Computed values

1. rhombohedral zinc germanium nitride (ZnGeN2) (space group #160), (11-20) slab, 8.1 Å thick layer: r2SCANh ionization energy 6.0 eV